First-principles data

Fe2 O8 Sr3 Y1 in No. 8 by r²SCAN+U => CBM effective mass 0.35 m0
Ag1 Cs2 F6 Pb1 in No. 225 by r²SCAN => imaginary part of the dielectric constant due to interband transitions at 0.5 eV 0.02, imaginary part of the dielectric constant due to interband transitions at 0.75 eV 1.7, imaginary part of the dielectric constant due to interband transitions at 1 eV 9.0, imaginary part of the dielectric constant due to interband transitions at 1.25 eV 4.6, imaginary part of the dielectric constant due to interband transitions at 1.5 eV 0.02, imaginary part of the dielectric constant due to interband transitions at 2 eV 0.07
H2 Pu2 Se1 Te1 in No. 164 by r²SCAN => unscreened plasma frequency 0.62 eV, root mean square (RMS) electron velocity on the Fermi surface 1.16 ×10⁵ m/s, figure of merit ρ0λ 159 ×10⁻¹⁶ Ω m², lowest plasma frequency ωp 0.50 eV, max. plasma freq. 0.81 eV, ρ × λ (best axis) 98.1 ×10⁻¹⁶ Ω m²
C₁₀H₉BrO₂ in No. 2 by r²SCAN+rVV10 shifted to the HSE06 gap => RI (long-wavelength limit) 1.92, optical dielectric constant 3.70, 589 nm refractive index 2.07, Δn(λ → ∞) 0.721, optical birefringence at 589 nm 0.973, E_onset (direct absorption, α = 1/μm) 2.89 eV
C₆H₁₈FeHgN₄Sb₂Se₅ in No. 2 by r²SCAN+rVV10 => Pugh's ratio B/G 2.08, longitudinal sound velocity 2.76 km/s, shear wave velocity 1.49 km/s, average sound velocity 1.67 km/s, T_Debye 214 K, theoretical minimum κL 0.60 W/m-K
Ag1 Au2 Sc3 in No. 123 by r²SCAN => Sc 3d partial density of states at the Fermi level per eV per Sc atom 0.80, Ag 4d partial density of states at the Fermi level per eV per Ag atom 0.060, Au 5d partial density of states at the Fermi level per eV per Au atom 0.091
Ce1 Cl5 S2 in No. 1 by r²SCAN+rVV10 shifted to the HSE06 gap => n (λ = 589 nm, E at 42° to b) 1.76, index of refraction at 41° to the a-axis for a wavelength of 589 nm 1.82, refractive index at 28° from [001] at a wavelength of 589 nm 2.03
As6 Sc1 Sr3 Zr2 in No. 12 by r²SCAN+rVV10 => real part ε1 of the complex permittivity for 633 nm light 4.2, imaginary part of the dielectric function at 633 nm 12
Ce2 Cu1 Ir3 in No. 166 by r²SCAN => unscreened Drude plasma energy 2.41 eV, ħω of the lowest plasmon 13.27 eV, −ε′/ε″ (633 nm) 0.04, solar absorptivity of the opaque material 36 %, visible transmittance T_vis at a film thickness of 10 nm 14 %, hyperbolic spectral bandwidth Δ(ħω) 0.00 eV
Br4 Cs1 Ni1 in No. 12 by r²SCAN+U+rVV10 => first-neighbor distance r(Ni–Br) 2.38 Å, first-neighbor distance r(Cs–Br) 3.52 Å
FeP4 in C2221 by r²SCAN shifted to the HSE06 gap => RI (long-wavelength limit) 3.80, optical dielectric constant 14.5, 589 nm refractive index 4.36, Δn(λ → ∞) 0.133, optical birefringence at 589 nm 0.342, E_onset (direct absorption, α = 1/μm) 2.24 eV
Pt2 Si2 Zn1 in No. 12 by r²SCAN (remark: metallic, and in good metals electrons carry most of the heat) => electronic thermal conductivity from the Wiedemann–Franz law at 300 K 33 W/m-K, Pugh's ratio B/G 2.47, longitudinal sound velocity 4.82 km/s, shear wave velocity 2.47 km/s, average sound velocity 2.77 km/s, T_Debye 326 K, theoretical minimum κL 0.85 W/m-K
FeSn2(BO3)2 in C2/m by r²SCAN+U+rVV10 => net magnetization 0.00 μB per atom
amarantite Fe₂O(SO₄)₂·7H₂O by r²SCAN+U+rVV10 => B0 26 GPa
MnSO₄ (manganese sulfate) in No. 62 by r²SCAN+U => Vzz(Mn) 5.50 ×10²¹ V/m², Mn-site field-gradient asymmetry parameter 0.87, Mn quadrupolar coupling magnitude 43.9 MHz, highest NQR transition frequency for Mn 11.9 MHz, Vzz(S) 0.92 ×10²¹ V/m², S-site field-gradient asymmetry parameter 0.29
Al2 Br8 In1 in No. 12 by r²SCAN+rVV10 => formation energy relative to the convex hull 66 meV/atom, cohesive energy of the solid 3.10 eV/atom, mass density 3.74 g/cm³
Co2 Pt3 in No. 139 by r²SCAN => Co 3d partial density of states at the Fermi level per eV per Co atom 0.97, Pt 5d partial density of states at the Fermi level per eV per Pt atom 0.35
As1 C1 Li2 O7 V1 in No. 11 by r²SCAN => average QTAIM atomic volume of Li 3.6 Å^3, average QTAIM atomic volume of V 8.1 Å^3, average QTAIM atomic volume of C 3.5 Å^3, average QTAIM atomic volume of As 7.5 Å^3, average QTAIM atomic volume of O 16.0 Å^3
C12H9Cl2N5OZn2 in C2/c by r²SCAN+rVV10 => O quadrupolar coupling magnitude 6.49 MHz, highest NQR transition frequency for O 1.76 MHz, Vzz(Cl) 11.1 ×10²¹ V/m², Cl-site field-gradient asymmetry parameter 0.13, Cl quadrupolar coupling magnitude 22.0 MHz, highest NQR transition frequency for Cl 11.0 MHz
Li2 Rb2 Se4 Zr1 in No. 12 by r²SCAN+rVV10 => energy separation between the two highest valence bands 0.04 eV
Ag2 Ni1 Zn3 in No. 65 by r²SCAN => unscreened Drude plasma energy 7.56 eV, minimum unscreened ħω_p over polarizations 7.40 eV, ħω of the lowest plasmon 11.21 eV, −ε′/ε″ (633 nm) 0.96, solar absorptivity of the opaque material 27 %, visible transmittance T_vis at a film thickness of 10 nm 40 %
CsCl-type ZrRh by r²SCAN => per-atom electron population of the occupied Zr(4d) states 2.9, occupied Zr 4d band center relative to the Fermi level -3.06 eV, per-atom electron population of the occupied Rh(4d) states 8.3, occupied Rh 4d band center relative to the Fermi level -3.27 eV
Bi1 F5 Zn1 in No. 15 by r²SCAN => volume 16.3 Å³ per atom
RbF in Pm-3m by r²SCAN => Pugh's ratio B/G 2.10, longitudinal sound velocity 3.68 km/s, shear wave velocity 1.98 km/s, average sound velocity 2.21 km/s, T_Debye 246 K, theoretical minimum κL 0.59 W/m-K [experimental value: RbF (Fm-3m): Debye temperature = 228 K; RbF (rock salt, Fm-3m): longitudinal speed of sound = 3.42 km/s (polycrystal), transverse speed of sound = 1.82 km/s (polycrystal)]